Simulation summary

InHfTi2 (space group #65) by r2SCAN+D3(BJ) → D(E) averaged from about 0.4 eV below to about 0.4 eV above EF 1.059 states/eV per atom
ordered Sn0.5Ge0.5O2 (space group #119), biaxially strained by -1.6% in the (001) plane by GW (G₀W₀@r2SCAN) → computed band gap Eg 3.62 eV
AgHg2GaS4 (space group I-42m), -1% biaxial strain in the (001) plane by HSE06 → minimum optical phonon frequency ω_min at the Γ point (imaginary modes negative) 31.22 cm-1
Sc2SnSe3S (space group Cm) by r2SCAN+SOC → average volume per atom 26.0 A^3/atom
Ti3HfCN3 (space group #221) by PET-OMAD-S (machine-learned potential) → average volume per atom 10.0 A^3/atom
ZnSrBaF6 (space group #44) by PBEsol → computed band gap Eg 4.81 eV
AuCa2P (space group #160) by PET-OMAD-S (machine-learned potential) → average volume per atom 25.8 A^3/atom
ordered LiIn0.5Ga0.5Te2 (space group #82) by LDA → formation energy from the elements -0.59 eV atom⁻¹
Ga5FeHf (space group #123) by PBEsol+DMFT → largest persistent d-electron local moment in the paramagnet 0.249 Bohr magnetons, max. d-shell μ_inst 1.698 Bohr magnetons, quasiparticle mass enhancement factor m*/mb 1.217
Cs3F2Cl (space group #164) by PBEsol (remark: doubtful) → directionally averaged hole effective mass (harmonic mean) 3.794 m_e
Zn2Ni2MoTi (space group #164) by WC → D(E) averaged from about 0.2 eV below to about 0.2 eV above EF 0.430 states/eV per atom
Cu2Ni (space group #139) by r2SCAN (remark: without LO-TO splitting) → top zone-centre optical mode 257 cm-1
SmKSe2 (space group #166) by PET-OMat-S (machine-learned potential) (remark: without LO-TO splitting) → top zone-centre optical mode 168 cm-1
PtCo2Nb (space group #225) by HSE03 (remark: doubtful: the cell is unstable against strain in DFT) → compression modulus 207 GPa
Ga4Se3S5 (space group P1) by PBEsol → average volume per atom 22.5 A^3/atom
AgCuNi2C8N8 (space group #38) by rVV10 → maximum atom-resolved spin moment 0.638 Bohr magnetons